Simulation summary

Formula & Symmetry & System & Functional & Theoretical energy gap [eV] & observed \\
\hline
trigonal Hf$_{3}$S$_{4}$Te$_{4}$W & P3m1 & - & hybrid DFT (HSE06) & 0.0 & - \\
GeS$_{4}$Sb$_{2}$ & - & sheet, at the lattice parameters of GeSb$_{2}$Se$_{4}$ & DFT (r2SCAN) & 0.0 & - \\
orthorhombic HfSi$_{4}$V & Amm2 & +4.5% shear deformation between [100] and [010] & DFT (PBEsol) & 0.0 & - \\
21R-SiC & R3m & -0.8% biaxial strain in the (0001) plane & vdW-DF-C09 & 1.8 & unstrained SiC (21R, R3m): band gap 2.86 eV (exciton energy gap, at 4.2 or 6 K) \\
ZnGeSn2N4 & I-4 & - & TPSS & 0.0 & - \\
NbS$_{2}$Se$_{2}$W & - & sheet & r²SCAN+SOC & 0.0 & - \\
Ta2O5 & Cm & +3% uniaxial strain along [001] & DFT (PBEsol) & 2.8 & unstrained Ta2O5 (phase not stated): band gap 4.0 eV (approximate) \\
hexagonal ordered W$_{0.5}$Mo$_{0.5}$Ru$_{3}$ & P$\bar{6}$m2 & - & DFT (PBE) & 0.0 & - \\
α-AlLiO$_{2}$ & - & +1.6% uniaxial strain parallel to [1$\bar{1}$00] & GW (G0W0 from PBE) & 8.7 & - \\
tetragonal CoHf$_{2}$Pt$_{3}$Si$_{4}$ & P$\bar{4}$m2 & - & DFT-LDA & 0.0 & - \\
Hf3Ti2Ga3 & P63/mcm & -0.8% biaxial strain in the (0001) plane & DFT (PBEsol) & 0.0 & - \\
InGa3Se3S & P3m1 & +2% biaxial strain in the (0001) plane & rev-vdW-DF2 & 0.2 & - \\
tetragonal CoFe$_{2}$Rh & P4/mmm & +1.12% shear deformation between [100] and [001] & PW91 & 0.0 & - \\
cinnabar-type HgSe & P3$_{2}$21 & (0001) in-plane biaxial strain of +0.75% & HSEsol & 1.2 & unstrained HgSe (F-43m): band gap 0.0 eV (zero-gap material) \\
hexagonal C$_{2}$SiTi & P6$_{3}$mc & at 12 GPa & HSEsol & 1.5 & - \\
monoclinic C$_{5}$HfNb$_{2}$Ta$_{2}$ & Cm & biaxially strained by +1.6% in the (001) plane, cell otherwise fixed & DFT (r2SCAN) & 0.0 & - \\